Calculated properties

* In2Ga3AlSb6 (space group Pm), neutral gallium vacancy (VGa) (site 2 of 3), 24-site supercell, all Δμ = 0 relative to the elemental phases: r²SCAN+SOC (remark: doubtful: it includes the strain energy of another functional's geometry) ΔEf 2.4 eV
* La3LuO6 (space group R-3), selenium atom occupying an oxygen lattice site (SeO) (site 1 of 2), 1 in every 24 substituted: HISS calculated largest energy gap near the Fermi level 5.065 eV, calculated ε(lowest unoccupied) − ε(highest occupied) 5.065 eV
* HfZrW4 (space group F-43m): r2SCAN unit cell dimension a 7.608 Å, ρ 15.16 g cm⁻³, average nearest-neighbor distance ⟨dNN⟩ 2.844 Å, average distance from W to its 6 nearest neighbors 2.690 Å
* HfIrCoAl (space group F-43m), (110) slab, 8.7 Å thick layer: LDA (remark: doubtful: it includes the strain energy of another functional's geometry) surface energy per unit area 2.2 J m-2